Simulation summary

third TS of H2F3⁻-induced Si–N bond scission in aqueous Si(OH)3-N(SiH3)2 (a molecular model of silicon nitride), 3 further explicit waters, etchant at 1 mol/L, associative path; at this point: Si-N breaks / B3LYP-D4/C-PCM / Si(central)–N(leaving) bond length 2.341 Å / magnitude of the imaginary wavenumber 185 cm-1
gas-phase dissociative ionization e⁻ + PH2Me → PH2 + CH3⁺ + 2 e⁻ / ωB97M-V//ωB97X-D3(BJ) (remark: not checked against measurements) / 0 K thermochemical threshold energy 12.79 eV